First-principles data

r2SCAN meta-GGA gives ordered Mg0.25Cd0.75S (R3m) a low-frequency dielectric constant of 8.2.
BEEF-vdW predicts that ordered SnSe1.5Te0.5 (P3m1) has a volume of 31.0 Å^3/atom.
SCAN+rVV10 predicts that Al2Se5 (C2/m) (-3% uniaxial strain along [010]) has a volume of 24.6 Å^3/atom.
MGGAC predicts that Cs3F2I (P-3m1) has a calculated min. direct gap of 4.512 eV.
r2SCAN meta-GGA predicts that Cd2Hg2Ba3As4 (P-3m1) has a DOS within ~0.4 eV of EF of 0.344 states/eV per atom.
r2SCAN meta-GGA predicts that LiLaCaS3 (C2/m) has a mass per unit volume of 3.327 g/cm^3, an average nearest-neighbor distance of 2.709 Å, a length of lattice vector a of 18.08 Å, a b-axis lattice constant of 3.981 Å, a unit-cell parameter c of 8.107 Å and a β (conventional cell) of 105.2 degrees.
DFT-LDA predicts that Na2CsSbO4 (I-42m) (remark: doubtful) has a harmonic average of the effective mass of holes over crystal directions of 1.438 mₑ.
HSE12s predicts that MoB3 (molybdenum triboride) (R-3m) (biaxially strained by +2.4% in the (0001) plane, cell otherwise fixed) has a DOS within ~0.2 eV of EF of 0.102 states/eV per atom, a strain energy of 23.58 meV per atom and an average in-plane stress (tensile positive) of 16.71 GPa.
HSE06 hybrid DFT predicts that ZnFr4As2 (R-3m) has an ω_max(Γ) of the simulation cell of 312.6 cm^-1.
r2SCAN meta-GGA gives AgInTe2 (I-42d) (at 2 GPa) a lowest optical phonon frequency at Γ (imaginary shown as negative) of 22.52 cm^-1.
r2SCAN meta-GGA predicts that Pd2GaMg (Fm-3m) (remark: without LO-TO splitting) has a highest optical phonon frequency at Γ of 282 cm^-1.
PET-OMat-S (machine-learned potential) gives Co2ZrGe2 (I4/mmm) (-0.8% biaxial strain in the (110) plane) a lowest optical phonon frequency at Γ (imaginary shown as negative) of 123.6 cm^-1.
Measurements on unstrained FeB (Pnma) find a band gap of 0 eV (a metal, no gap). DFT-LDA predicts that FeB (iron monoboride) (Cmcm) (shear strain of +2.25% between the [100] and [001] directions) has a calculated band-gap energy of 0.00 eV.
PBEsol+DMFT gives o-MAX AlMo2TiC2 a largest paramagnetic-state d-shell local moment at long times of 0.112 Bohr magnetons, a maximum equal-time d-shell moment of 1.742 Bohr magnetons and an effective mass enhancement of 1.117.
DFT (PBEsol) predicts that SnIr7 (Fm-3m) has a Poisson's ratio (Hill) of 0.270, a polycrystalline longitudinal sound velocity of 5.287 km s⁻¹, a S-wave velocity of the polycrystalline material of 2.967 km s⁻¹ and a ΘD (elastic) of 402.0 K.
DFT (PBEsol) gives MoNi2 (Cmcm) a volume of 11.9 Å^3/atom.
HSE06 hybrid DFT predicts that Au4PdY (F-43m) has a volume of 19.1 Å^3/atom.
r2SCAN meta-GGA predicts that Al2Pt5La (I4/mmm) has a lowest optical phonon frequency at Γ (imaginary shown as negative) of 59.68 cm^-1.
PET-OMAD-S (machine-learned potential) predicts that PtMgCuSb (F-43m) (remark: doubtful: the cell is unstable against strain in DFT) has an elastic stiffness constant C11 of 84.19 GPa, an elastic stiffness constant C12 of 116.5 GPa and an elastic stiffness constant C44 of 20.92 GPa.
rigid-ion Morse (force field) predicts that ordered Ba0.25Sr0.75O (Pm-3m) (biaxially strained by +2% in the (001) plane) has a volume of 18.7 Å^3/atom.
r2SCAN meta-GGA gives InAgAu4 (C2/m) (remark: without LO-TO splitting) a highest optical phonon frequency at Γ of 149 cm^-1.
r2SCAN+SOC gives ZrCuIn (P63mc) an enthalpy of formation of -0.32 eV/atom.
r2SCAN meta-GGA gives Ti3ZrHf2N6 (C2/m) (at a pressure of 6 GPa) a lowest optical phonon frequency at Γ (imaginary shown as negative) of 90.41 cm^-1.
Experimentally, unstrained BP (F-43m) has a refractive index of 3.26 (at 514.5 nm, 298 K, Brewster angle). HSE06+BSE gives zinc blende boron monophosphide (F-43m) (-0.8% [001] uniaxial strain) a refractive index at λ = 589 nm from the Bethe–Salpeter equation of 3.222.